Simulation summary

With vdW-DF2, we obtain for Ni incorporated on the Co sublattice in MgLa₄Co (F-43m) (substitution level 1/4) an electronic density of states near the Fermi level (within about 0.4 eV) of 1.216 states/eV per atom.

With r²SCAN+SOC, we obtain for Hf incorporated on the Pd sublattice in pyrite-type palladium diselenide (substitution level 1/8) a ΔE_sub of -1.69 eV.

With r2SCAN meta-GGA, we obtain for the (100) surface of VW3N4 (Imm2) (4.2 Å film) an electronic density of states near the Fermi level (within about 0.2 eV) of 0.504 states/eV per atom.

With r²SCAN+D3(BJ)-ATM, we obtain for Se incorporated on the N sublattice (site 2 of 2) in AuAgC₄N₄ (P2/c) (substitution level 1/16) a M_tot per cell of 1 Bohr magnetons and a largest atomic spin magnetic moment of 0.196 Bohr magnetons.

Calculations on Sb incorporated on the P sublattice (site 2 of 2) in BaCoP₂O₇ (P-1) (substitution level 1/8) with PBEsol+DMFT yield a max. long-lived d moment (PM state) of 2.905 Bohr magnetons and a highest instantaneous on-site magnetic moment of the d electrons of 2.922 Bohr magnetons.

With r²SCAN+rVV10, we obtain for vanadium incorporated on the W sublattice in WRh₃ (P6₃/mmc) (substitution level 1/6) an electronic density of states near the Fermi level (within about 0.4 eV) of 0.677 states/eV per atom.

With r²SCAN+SOC, we obtain for Au₂Ag₇ (P-31m) an electronic density of states near the Fermi level (within about 0.4 eV) of 0.245 states/eV per atom.

With PET-OMat-S (machine-learned potential), we obtain for Rb₂CaSn₂Se₄ (C2/m) a min. optical phonon freq. at Γ (imag. as negative) of 22.49 1/cm.

With HSE06 hybrid DFT, we obtain for the LaInPo₂(110) surface (Amm2) (film thickness 9.7 Å) a theoretical Eg (direct) of 0.838 eV.

Calculations on a (001) surface slab of Sr₂TcO₄ (thickness ≈ 13 Å, Ba substituted for the outermost Sr) with DFT (PBEsol) yield a ⟨dNN⟩ of 2.153 angstrom, an out-of-plane distance between the outermost atoms of 10.62 angstrom and a dNN between a substituted site and the rest of the film of 2.712 angstrom.

With DFT (PBEsol), we obtain for Cs incorporated on the Ba sublattice in scheelite-type barium tungstate (substitution level 1/4) a ΔE_sub of 5.71 eV.

Calculations on a neutral vacant Sc site in Sc₂Fe₃Ir (R-3m) (periodic cell with 24 atoms) with r2SCAN meta-GGA yield an electronic density of states near the Fermi level (within about 0.4 eV) of 0.739 states/eV per atom, a degree of spin polarisation around EF of -39.50 %, a M_tot per cell of 27.5 Bohr magnetons and a largest atomic spin magnetic moment of 2.803 Bohr magnetons.

With HSE06+D3(BJ), we obtain for Bi substituting for Sn (site 2 of 4) in VSn4S3Se7 (P3m1) (1 in 12) an electronic density of states near the Fermi level (within about 0.4 eV) of 0.201 states/eV per atom, a degree of spin polarisation around EF of 26.64 % and a largest atomic spin magnetic moment of 1.933 Bohr magnetons.

With PET-OMat-S (machine-learned potential), we obtain for Y3PtIn5 (P-62m) a volume of 24.5 Å³/atom.

With DFT (PBEsol), we obtain for Sb incorporated on the Bi sublattice in YZrBi (I4/mmm) (substitution level 1/10) an electronic density of states near the Fermi level (within about 0.4 eV) of 0.916 states/eV per atom.

Calculations on the Sr₂ScZrO₆(010) surface (P2₁/c) (film thickness 8.7 Å) with HSE06 hybrid DFT (remark: doubtful: it includes the strain energy of another functional's geometry) yield a surface energy per unit area of 1.04 J m⁻².